{"compound": "3C-silicon carbide", "system": "Rh-for-Si substitution, net charge +1 e", "method": "DFT-HSE06", "remark": "from a small supercell, whose images affect the defect strongly", "on-site IFC of Rh (isotropic) [eV/Å²]": 21.0}